Simulation summary

Ca2Y4SO7 [R3m] by r2SCAN+D3(BJ)-ATM => heat of formation -3.48 eV/atom